First-principles data

TiZr$_{3}$N$_{4}$ (space group Pm-3m, no. 221) by r²SCAN => imaginary dielectric function ε$_{2}$ (interband only) at 3 eV 1.7, imaginary dielectric function ε$_{2}$ (interband only) at 5 eV 5.9
Ag$_{6}$Ba$_{5}$ (space group Cmmm, no. 65) by r²SCAN => imaginary dielectric function ε$_{2}$ (interband only) at 3 eV 4.4, imaginary dielectric function ε$_{2}$ (interband only) at 5 eV 2.9
AlBa$_{2}$Ge (space group Amm2, no. 38) by r²SCAN => imaginary dielectric function ε$_{2}$ (interband only) at 3 eV 12, imaginary dielectric function ε$_{2}$ (interband only) at 5 eV 5.4
Ca2Pd4AgSb3 (space group P-4m2) by r²SCAN => imaginary dielectric function ε$_{2}$ (interband only) at 0.5 eV 56, imaginary dielectric function ε$_{2}$ (interband only) at 0.75 eV 29, imaginary dielectric function ε$_{2}$ (interband only) at 1 eV 22, imaginary dielectric function ε$_{2}$ (interband only) at 1.25 eV 18, imaginary dielectric function ε$_{2}$ (interband only) at 1.5 eV 16, imaginary dielectric function ε$_{2}$ (interband only) at 2 eV 8.8
Sn$_{3}$YBa$_{4}$O$_{12}$ (space group Im-3m, no. 229) by r²SCAN => imaginary dielectric function ε$_{2}$ (interband only) at 0.5 eV 1.3, imaginary dielectric function ε$_{2}$ (interband only) at 0.75 eV 1.1, imaginary dielectric function ε$_{2}$ (interband only) at 1 eV 0.49, imaginary dielectric function ε$_{2}$ (interband only) at 1.25 eV 0.47, imaginary dielectric function ε$_{2}$ (interband only) at 1.5 eV 0.47, imaginary dielectric function ε$_{2}$ (interband only) at 2 eV 0.10
Ti$_{2}$GeC MAX phase (space group P6$_{3}$/mmc, no. 194) by r²SCAN => imaginary dielectric function ε$_{2}$ (interband only) at 0.5 eV 30, imaginary dielectric function ε$_{2}$ (interband only) at 0.75 eV 26, imaginary dielectric function ε$_{2}$ (interband only) at 1 eV 25, imaginary dielectric function ε$_{2}$ (interband only) at 1.25 eV 20, imaginary dielectric function ε$_{2}$ (interband only) at 1.5 eV 19, imaginary dielectric function ε$_{2}$ (interband only) at 2 eV 18
SnIn$_{2}$Ca$_{3}$ (space group Cmmm, no. 65) by r²SCAN => imaginary dielectric function ε$_{2}$ (interband only) at 0.5 eV 46, imaginary dielectric function ε$_{2}$ (interband only) at 0.75 eV 87, imaginary dielectric function ε$_{2}$ (interband only) at 1 eV 43, imaginary dielectric function ε$_{2}$ (interband only) at 1.25 eV 30, imaginary dielectric function ε$_{2}$ (interband only) at 1.5 eV 21, imaginary dielectric function ε$_{2}$ (interband only) at 2 eV 11
InPt$_{2}$Sr (space group Pmma, no. 51) by r²SCAN => imaginary dielectric function ε$_{2}$ (interband only) at 0.5 eV 40, imaginary dielectric function ε$_{2}$ (interband only) at 0.75 eV 31, imaginary dielectric function ε$_{2}$ (interband only) at 1 eV 27, imaginary dielectric function ε$_{2}$ (interband only) at 1.25 eV 28, imaginary dielectric function ε$_{2}$ (interband only) at 1.5 eV 21, imaginary dielectric function ε$_{2}$ (interband only) at 2 eV 14
Sr2MgPd3Sb4 (space group P-4m2) by r²SCAN => imaginary dielectric function ε$_{2}$ (interband only) at 0.5 eV 63, imaginary dielectric function ε$_{2}$ (interband only) at 0.75 eV 33, imaginary dielectric function ε$_{2}$ (interband only) at 1 eV 21, imaginary dielectric function ε$_{2}$ (interband only) at 1.25 eV 16, imaginary dielectric function ε$_{2}$ (interband only) at 1.5 eV 8.6, imaginary dielectric function ε$_{2}$ (interband only) at 2 eV 4.3
Al$_{5}$Sr$_{2}$Ba (space group P6$_{3}$/mmc, no. 194) by r²SCAN => imaginary dielectric function ε$_{2}$ (interband only) at 3 eV 12, imaginary dielectric function ε$_{2}$ (interband only) at 5 eV 4.2
Al$_{4}$Ga$_{5}$Zn$_{2}$ (space group P-1, no. 2) by r²SCAN => imaginary dielectric function ε$_{2}$ (interband only) at 0.5 eV 286, imaginary dielectric function ε$_{2}$ (interband only) at 0.75 eV 115, imaginary dielectric function ε$_{2}$ (interband only) at 1 eV 65, imaginary dielectric function ε$_{2}$ (interband only) at 1.25 eV 51, imaginary dielectric function ε$_{2}$ (interband only) at 1.5 eV 41, imaginary dielectric function ε$_{2}$ (interband only) at 2 eV 19
Zn$_{4}$MgY$_{3}$ (space group R-3m, no. 166) by r²SCAN => imaginary dielectric function ε$_{2}$ (interband only) at 3 eV 13, imaginary dielectric function ε$_{2}$ (interband only) at 5 eV 4.8
Co$_{4}$TaYB$_{4}$ (space group P4/mmm, no. 123) by r²SCAN => imaginary dielectric function ε$_{2}$ (interband only) at 0.5 eV 45, imaginary dielectric function ε$_{2}$ (interband only) at 0.75 eV 34, imaginary dielectric function ε$_{2}$ (interband only) at 1 eV 30, imaginary dielectric function ε$_{2}$ (interband only) at 1.25 eV 25, imaginary dielectric function ε$_{2}$ (interband only) at 1.5 eV 20, imaginary dielectric function ε$_{2}$ (interband only) at 2 eV 20
Cd$_{4}$NaAs$_{3}$ (space group R-3m, no. 166) by r²SCAN => imaginary dielectric function ε$_{2}$ (interband only) at 0.5 eV 1.7, imaginary dielectric function ε$_{2}$ (interband only) at 0.75 eV 2.0, imaginary dielectric function ε$_{2}$ (interband only) at 1 eV 3.1, imaginary dielectric function ε$_{2}$ (interband only) at 1.25 eV 4.7, imaginary dielectric function ε$_{2}$ (interband only) at 1.5 eV 8.0, imaginary dielectric function ε$_{2}$ (interband only) at 2 eV 12
CrPtO$_{4}$ (space group I4$_{1}$md, no. 109) by r²SCAN => imaginary dielectric function ε$_{2}$ (interband only) at 3 eV 4.2, imaginary dielectric function ε$_{2}$ (interband only) at 5 eV 8.3
Co3PtAl4 (space group P4/mmm) by r²SCAN => imaginary dielectric function ε$_{2}$ (interband only) at 3 eV 10, imaginary dielectric function ε$_{2}$ (interband only) at 5 eV 8.7